| Compound | Case | Theory | Remark | IIR per cell (E ⊥ surface) [km/mol] |
|---|---|---|---|---|
| amorphous SiO₂ with 4.1 OH/nm² | band of the symmetric C-H stretch of CH3 bonded to N (2 modes per cell) at the reacting site after the step O-H* + SiMe2(NMe2)2 → O-SiMe(NMe2)2* + CH4, cell covering 1.5 square nanometres | r2SCAN+rVV10 | not checked against measurements; one small patch, and a learned potential made the glass; the product may have lower forms | 19 |
| Si(100)-(2×1) with the dangling bond of each dimer atom saturated by H | band of the bend of SiH bonded to three Si (10 modes per cell) at the reacting site before the step Si-H* + MoCl5 → Si-MoCl4* + HCl, cell covering 1.2 square nanometres | rev-vdW-DF2 | not checked against measurements | 0.9 |